DFT results

| compound | space group | theory | result |
|---|---|---|---|
| Rh6LaAs4 | P-6m2 | DFT-r2SCAN | Vzz(La) -4.06 ×10²¹ V/m²; asymmetry parameter η of the La EFG tensor 0.00; magnitude of the La quadrupole coupling constant 20.2 MHz; maximum lanthanum nuclear quadrupole resonance (NQR) frequency 4.34 MHz |
| La4S2Br3 | P-3m1 | r2SCAN+rVV10 | Vzz(S) 0.60 ×10²¹ V/m²; asymmetry parameter η of the S EFG tensor 0.00; magnitude of the S quadrupole coupling constant 1.01 MHz; maximum sulfur nuclear quadrupole resonance (NQR) frequency 0.506 MHz |
| FeHf10Sb5 | I422 | DFT-r2SCAN | Vzz(Fe) 3.19 ×10²¹ V/m²; asymmetry parameter η of the Fe EFG tensor 0.06 |
| BaNaBO3 | C2/m | DFT-r2SCAN | Vzz(Ba) 14.7 ×10²¹ V/m²; asymmetry parameter η of the Ba EFG tensor 0.15; magnitude of the Ba quadrupole coupling constant 84.2 MHz; maximum barium nuclear quadrupole resonance (NQR) frequency 42.2 MHz; Vzz(B) 2.63 ×10²¹ V/m²; asymmetry parameter η of the B EFG tensor 0.00 |
| InNi2Mg3La2 | Cm | DFT-r2SCAN | Vzz(In) 4.24 ×10²¹ V/m²; asymmetry parameter η of the In EFG tensor 0.13; magnitude of the In quadrupole coupling constant 79.1 MHz; maximum indium nuclear quadrupole resonance (NQR) frequency 13.2 MHz |
| KNaThCl6 | P-31c | r2SCAN+rVV10 | Vzz(K) 0.23 ×10²¹ V/m²; asymmetry parameter η of the K EFG tensor 0.00; magnitude of the K quadrupole coupling constant 0.337 MHz; maximum potassium nuclear quadrupole resonance (NQR) frequency 0.168 MHz; Vzz(Na) 0.061 ×10²¹ V/m²; asymmetry parameter η of the Na EFG tensor 0.00 |
| C6H12N2O5 | C2/c | r2SCAN+rVV10 | Vzz(N) -7.56 ×10²¹ V/m²; asymmetry parameter η of the N EFG tensor 0.37; magnitude of the N quadrupole coupling constant 3.74 MHz; maximum nitrogen nuclear quadrupole resonance (NQR) frequency 3.15 MHz |
| Ta2Nb3Mo2 | R-3m | DFT-r2SCAN | Vzz(Ta) -0.60 ×10²¹ V/m²; asymmetry parameter η of the Ta EFG tensor 0.00; magnitude of the Ta quadrupole coupling constant 45.7 MHz; maximum tantalum nuclear quadrupole resonance (NQR) frequency 9.79 MHz; Vzz(Mo) 0.34 ×10²¹ V/m²; asymmetry parameter η of the Mo EFG tensor 0.00 |